Calculated properties

1. Ni(iPr-amd)2(ads) → Ni(CH₃CH(CH₂)NC(CH₃)NCH(CH₃)CH₃)(iPr-amd)(ads) + H(ads) on C₂H₅-precovered (3.0 per nm²) Al/Ni-terminated NiAl(110), 1.64 nm² cell, iPr-amd: N,N'-diisopropylacetamidinate: rev-vdW-DF2 (remark: this method missed its lab check on clean surfaces' barriers; the surface itself rearranges; any barrier to entering the layer is left out) saddle-point energy with respect to the gaseous reactant 0.14 eV
2. HfOF₂ in the amorphous phase, reaction Hf(HCOO)* + F* + HCOOH(g) → Hf(HCOO)2* + HF(g) at a top Hf atom (originally bonded to 6 F), 1.39 nm² cell: HSE06-D3(BJ)//r²SCAN+rVV10 (remark: not checked against measurements; a state may be metastable; one site of one small amorphous model) ΔE_rxn for the ligand-uptake step -0.44 eV
3. reaction Rh(acac)(cod)* + O* → Rh(cyclo[CH2CH2CHCHCH2CHCHCH])(acac)* + OH* on Rh(100), acac: acetylacetonate, cod: 1,5-cyclooctadiene: harmonic transition-state theory on optB88-vdW//rev-vdW-DF2 (remark: the same calculation in rev-vdW-DF2 missed its lab check on barriers) lg(kf/s⁻¹) at 200 °C, site-normalised, unit coverages 0.6, lg(kf/s⁻¹) at 300 °C, site-normalised, unit coverages 2.7, lg(kf/s⁻¹) at 400 °C, site-normalised, unit coverages 4.1, 300 °C reverse rate constant per site at unit coverages, log10(k/s⁻¹) 1.1
4. amorphous In-Ga mixed oxide with a molar In-to-Ga ratio of 2:1, In atom (bonded to 6 O at 2.09 to 2.39 Å), defect-free, quenched sample 7: DFT-r2SCAN (remark: such values missed their lab check, which had only other elements; a learned potential made the glass) indium-115 quadrupolar coupling C_Q 92 MHz, electric field gradient asymmetry parameter 0.68
5. Al-doped ferroelectric ZrO₂ (Pca21, 12.5% cation substitution, 3.12% of O sites vacant for charge compensation) with dopants filling adjacent (001) cation planes one after another, stress-free, Zr28Al4O62 cell: r²SCAN+rVV10 (remark: the polar phase is strongly distorted) εr^S (static, mean) 26.3, εa at fixed strain (static, long axis) 20.2, ε22^S (static) 27.8, static relative permittivity εr along the polar c-axis at constant strain 30.7
6. Ge-substituted AlP (F-43m, 1.56% Ge occupancy on the Al site, 3.8×10²⁰ cm⁻³), periodic array of neutral dopants, at the undoped r2SCAN lattice, no spin-orbit coupling: TASK on r²SCAN geometries (remark: not checked against measurements; dopant states pin the Fermi level, so the carrier count is an estimate) Fermi energy measured from the bottom of the conduction band for rigid filling of the undoped host bands with as many electrons 0.097 eV, electronic density of states at EF from the undoped band structure, rigidly filled with the same number of conduction electrons 1.4e+21 per eV per cm³
7. amorphous HfO2 on amorphous InGaZnO4, Ga atom (bonded to 5 O at 1.85 to 2.20 Å; 3.3 Å from the defect's centre; 4.1 Å into the amorphous InGaZnO4 from the interface) at interstitial H (charge +1; 6.8 Å into the amorphous InGaZnO4 from the interface) in a stack: PBEsol ΔSCF on HSE06 geometries (remark: atoms' shifts narrowly missed their lab check; one small model of the interface) Ga 2p core-level shift (CLS) referenced to the same atom in the defect-free cell 0.44 eV, Ga 2p core-level shift in the initial-state approximation, with respect to the same atom in the absence of the defect 0.41 eV, screening part of the defect-induced Ga 2p core-level shift (same atom, with vs. without the defect) 0.03 eV
8. H-covered 4H-SiC(11-20), reaction CH4(g) + H* → CH3* + H2(g) (exchange with a surface group; the two bonds swap partners) at a surface Si atom, 1.07 nm² cell: r²SCAN+rVV10 ZPE(TS) − ZPE(adsorbed reactants) -0.06 eV, zero-point energy of the transition state relative to that of the isolated reactants -0.05 eV, ΔE_ZPE for reactant adsorption before reaction 0.01 eV, ΔZPE (separated reactants → separated products) -0.17 eV